Simulation summary

Crystal & Symmetry & Theory & Result \\
\hline
Cu$_{7}$Ge & Pmn2$_{1}$ & r2SCAN & transport spin polarization (negative if minority spins dominate) 0.00 %; ħω_p (minimum over directions) 5.38 eV; maximum plasma frequency over all directions 5.72 eV; ρ × λ 13.2 10⁻¹⁶ Ω m²; best-axis ρλ product 12.2 10⁻¹⁶ Ω m²; product of bulk resistivity and mean free path along the least favourable axis 14.1 10⁻¹⁶ Ω m² \\
Zn$_{2}$HgAg$_{2}$ & R$\bar{3}$m & r²SCAN+rVV10 & transport spin polarization (negative if minority spins dominate) 0.00 %; rms Fermi velocity 11.36 10⁵ m/s; ħω_p (minimum over directions) 6.90 eV; ρ × λ 11.7 10⁻¹⁶ Ω m²; best-axis ρλ product 11.6 10⁻¹⁶ Ω m²; product of bulk resistivity and mean free path along the least favourable axis 11.8 10⁻¹⁶ Ω m² \\
CdHgRbF$_{6}$ & F$\bar{4}$3m & r2SCAN & transport spin polarization (negative if minority spins dominate) -19 %; ħω_p (minimum over directions) 2.70 eV; maximum plasma frequency over all directions 2.70 eV; ρ × λ 28.4 10⁻¹⁶ Ω m²; best-axis ρλ product 28.4 10⁻¹⁶ Ω m²; product of bulk resistivity and mean free path along the least favourable axis 28.4 10⁻¹⁶ Ω m² \\
SbTe & Fm$\bar{3}$m & r²SCAN+rVV10 & transport spin polarization (negative if minority spins dominate) 0.00 %; rms Fermi velocity 15.17 10⁵ m/s; ħω_p (minimum over directions) 10.52 eV; ρ × λ 6.8 10⁻¹⁶ Ω m²; best-axis ρλ product 6.8 10⁻¹⁶ Ω m²; product of bulk resistivity and mean free path along the least favourable axis 6.8 10⁻¹⁶ Ω m² \\
Hf3ZrC2 & R-3m & r2SCAN & transport spin polarization (negative if minority spins dominate) 0.00 %; ħω_p (minimum over directions) 2.94 eV; maximum plasma frequency over all directions 3.76 eV; ρ × λ 16.4 10⁻¹⁶ Ω m²; best-axis ρλ product 14.7 10⁻¹⁶ Ω m²; product of bulk resistivity and mean free path along the least favourable axis 21.5 10⁻¹⁶ Ω m² \\
Ga$_{5}$MgN$_{6}$ & P31m & r2SCAN & transport spin polarization (negative if minority spins dominate) 0.00 %; ħω_p (minimum over directions) 2.10 eV; maximum plasma frequency over all directions 2.26 eV; ρ × λ 25.6 10⁻¹⁶ Ω m²; best-axis ρλ product 23.7 10⁻¹⁶ Ω m²; product of bulk resistivity and mean free path along the least favourable axis 30.1 10⁻¹⁶ Ω m² \\
HfTi3N4 & Pm-3m & r2SCAN & transport spin polarization (negative if minority spins dominate) 0.00 %; ħω_p (minimum over directions) 7.35 eV; maximum plasma frequency over all directions 7.35 eV; ρ × λ 6.7 10⁻¹⁶ Ω m²; best-axis ρλ product 6.7 10⁻¹⁶ Ω m²; product of bulk resistivity and mean free path along the least favourable axis 6.7 10⁻¹⁶ Ω m² \\
TaNbC2 & R-3m & r2SCAN & transport spin polarization (negative if minority spins dominate) 0.00 %; ħω_p (minimum over directions) 6.63 eV; maximum plasma frequency over all directions 7.34 eV; ρ × λ 8.2 10⁻¹⁶ Ω m²; best-axis ρλ product 7.9 10⁻¹⁶ Ω m²; product of bulk resistivity and mean free path along the least favourable axis 9.0 10⁻¹⁶ Ω m² \\